{"formula": "orthorhombic Rb2SnI3Br", "sg": "#71", "xc": "r2SCAN+rVV10", "effective electron mass in the b direction [m0]": 0.054, "effective electron mass in the a direction [m0]": 1.0}
{"formula": "hexagonal Zr3Ru2IrGa3", "sg": "#189", "xc": "r2SCAN", "CIELAB lightness L*": 76, "a* (CIELAB colour)": -3, "CIELAB b*": -5, "C*ab": 6}
{"formula": "monoclinic Sc3Zr", "sg": "#11", "xc": "r2SCAN", "net magnetization [Bohr magnetons per atom]": 0.4}
{"formula": "tetragonal Fr2AgF8", "sg": "#139", "xc": "r2SCAN", "Ag 4d orbital occupancy per atom": 8.6, "normalized first moment of the occupied Ag 4d projected density of states about the VBM [eV]": -4.96, "F 2p orbital occupancy per atom": 5.4, "normalized first moment of the occupied F 2p projected density of states about the VBM [eV]": -2.76}
{"formula": "rhombohedral Ba4Au3", "sg": "#166", "xc": "r2SCAN", "DOS at EF with SOC [per eV per atom]": 0.75}
{"formula": "tetragonal TiNi14Al", "sg": "#123", "xc": "r2SCAN", "nearest-neighbour Ni–Ni distance [Å]": 2.45, "first-neighbor distance r(Ni–Al) [Å]": 2.48, "first-neighbor distance r(Ti–Ni) [Å]": 2.48}
{"formula": "Sn2AsSe", "sg": "I41/amd", "xc": "r2SCAN+rVV10", "⟨V_Bader⟩(Sn) [Å^3]": 22.5, "⟨V_Bader⟩(As) [Å^3]": 26.5, "⟨V_Bader⟩(Se) [Å^3]": 28.5}
{"formula": "CuClF", "sg": "Pmmn", "xc": "r2SCAN+U+rVV10", "net magnetization [Bohr magnetons per atom]": 0.0}